First-principles data

[r²SCAN+rVV10//rev-vdW-DF2] SiCl2 adsorbed on Mo(110) (remark: the same calculation in rev-vdW-DF2 missed its lab check on binding energies): adsorption Gibbs free energy ΔG_ads(T, p) at T = 200 °C and p = 10 Pa, harmonic approximation = -2.18 eV, adsorption Gibbs free energy ΔG_ads(T, p) at T = 300 °C and p = 10 Pa, harmonic approximation = -1.93 eV, adsorption Gibbs free energy ΔG_ads(T, p) at T = 400 °C and p = 10 Pa, harmonic approximation = -1.67 eV
[r²SCAN+rVV10//rev-vdW-DF2] atomic F adsorbed on Al-terminated θ-CuAl2(001) (remark: the same calculation in rev-vdW-DF2 missed its lab check on binding energies): adsorption Gibbs free energy ΔG_ads(T, p) at T = 200 °C and p = 10 Pa, harmonic approximation = -4.47 eV, adsorption Gibbs free energy ΔG_ads(T, p) at T = 300 °C and p = 10 Pa, harmonic approximation = -4.27 eV, adsorption Gibbs free energy ΔG_ads(T, p) at T = 400 °C and p = 10 Pa, harmonic approximation = -4.07 eV
[rev-vdW-DF2] CH3CH2OH adsorbed on W(110) (remark: this method missed its lab check on binding energies): adsorption Gibbs free energy ΔG_ads(T, p) at T = 200 °C and p = 10 Pa, harmonic approximation = 0.24 eV, adsorption Gibbs free energy ΔG_ads(T, p) at T = 300 °C and p = 10 Pa, harmonic approximation = 0.48 eV, adsorption Gibbs free energy ΔG_ads(T, p) at T = 400 °C and p = 10 Pa, harmonic approximation = 0.72 eV
[r²SCAN+rVV10//rev-vdW-DF2] Al(C2H5)I2 adsorbed on Al-terminated Al3Ta(110) (remark: the same calculation in rev-vdW-DF2 missed its lab check on binding energies): adsorption Gibbs free energy ΔG_ads(T, p) at T = 200 °C and p = 10 Pa, harmonic approximation = -0.92 eV, adsorption Gibbs free energy ΔG_ads(T, p) at T = 300 °C and p = 10 Pa, harmonic approximation = -0.63 eV, adsorption Gibbs free energy ΔG_ads(T, p) at T = 400 °C and p = 10 Pa, harmonic approximation = -0.35 eV
[rev-vdW-DF2] SiBr2I2(ads) on Si-terminated TiSi2(111), C54 phase (remark: this method missed its lab check on binding energies): adsorption Gibbs free energy ΔG_ads(T, p) at T = 200 °C and p = 10 Pa, harmonic approximation = 0.69 eV, adsorption Gibbs free energy ΔG_ads(T, p) at T = 300 °C and p = 10 Pa, harmonic approximation = 0.96 eV, adsorption Gibbs free energy ΔG_ads(T, p) at T = 400 °C and p = 10 Pa, harmonic approximation = 1.22 eV
[optB88-vdW//rev-vdW-DF2] CO adsorbed on the Ir(211) surface (remark: the same calculation in rev-vdW-DF2 missed its lab check on binding energies): adsorption Gibbs free energy ΔG_ads(T, p) at T = 200 °C and p = 10 Pa, harmonic approximation = -1.25 eV, adsorption Gibbs free energy ΔG_ads(T, p) at T = 300 °C and p = 10 Pa, harmonic approximation = -1.02 eV, adsorption Gibbs free energy ΔG_ads(T, p) at T = 400 °C and p = 10 Pa, harmonic approximation = -0.80 eV
[r²SCAN+rVV10//rev-vdW-DF2] CH3NCH2 on CsCl-type RuSi(110) terminated by both Ru and Si (remark: the same calculation in rev-vdW-DF2 missed its lab check on binding energies): adsorption Gibbs free energy ΔG_ads(T, p) at T = 200 °C and p = 10 Pa, harmonic approximation = 0.03 eV, adsorption Gibbs free energy ΔG_ads(T, p) at T = 300 °C and p = 10 Pa, harmonic approximation = 0.31 eV, adsorption Gibbs free energy ΔG_ads(T, p) at T = 400 °C and p = 10 Pa, harmonic approximation = 0.59 eV
[rev-vdW-DF2] Al(N(CH3)2)2Cp adsorbed on Al-terminated γ-TiAl(110) (remark: this method missed its lab check on binding energies): adsorption Gibbs free energy ΔG_ads(T, p) at T = 200 °C and p = 10 Pa, harmonic approximation = -0.94 eV, adsorption Gibbs free energy ΔG_ads(T, p) at T = 300 °C and p = 10 Pa, harmonic approximation = -0.60 eV, adsorption Gibbs free energy ΔG_ads(T, p) at T = 400 °C and p = 10 Pa, harmonic approximation = -0.26 eV
[r²SCAN+rVV10//rev-vdW-DF2] BCl3 adsorbed on Rh(111) (remark: the same calculation in rev-vdW-DF2 missed its lab check on binding energies; the slab's lower magnetic state isn't used): adsorption Gibbs free energy ΔG_ads(T, p) at T = 200 °C and p = 10 Pa, harmonic approximation = -0.54 eV, adsorption Gibbs free energy ΔG_ads(T, p) at T = 300 °C and p = 10 Pa, harmonic approximation = -0.30 eV, adsorption Gibbs free energy ΔG_ads(T, p) at T = 400 °C and p = 10 Pa, harmonic approximation = -0.05 eV
[RPBE//rev-vdW-DF2] NiCp2 adsorbed on Ni/Si-terminated NiSi(010) (axes b < a < c) (remark: the same calculation in rev-vdW-DF2 missed its lab check on binding energies): adsorption Gibbs free energy ΔG_ads(T, p) at T = 200 °C and p = 10 Pa, harmonic approximation = 0.58 eV, adsorption Gibbs free energy ΔG_ads(T, p) at T = 300 °C and p = 10 Pa, harmonic approximation = 0.88 eV, adsorption Gibbs free energy ΔG_ads(T, p) at T = 400 °C and p = 10 Pa, harmonic approximation = 1.18 eV
[RPBE//rev-vdW-DF2] CH2CCH2 adsorbed on the Ru(0001) surface (remark: the same calculation in rev-vdW-DF2 missed its lab check on binding energies): adsorption Gibbs free energy ΔG_ads(T, p) at T = 200 °C and p = 10 Pa, harmonic approximation = -0.18 eV, adsorption Gibbs free energy ΔG_ads(T, p) at T = 300 °C and p = 10 Pa, harmonic approximation = 0.09 eV, adsorption Gibbs free energy ΔG_ads(T, p) at T = 400 °C and p = 10 Pa, harmonic approximation = 0.35 eV
[rev-vdW-DF2] HBr adsorbed on Si-terminated NbSi2(10-12) (remark: this method missed its lab check on binding energies): adsorption Gibbs free energy ΔG_ads(T, p) at T = 200 °C and p = 10 Pa, harmonic approximation = 0.75 eV, adsorption Gibbs free energy ΔG_ads(T, p) at T = 300 °C and p = 10 Pa, harmonic approximation = 0.95 eV, adsorption Gibbs free energy ΔG_ads(T, p) at T = 400 °C and p = 10 Pa, harmonic approximation = 1.15 eV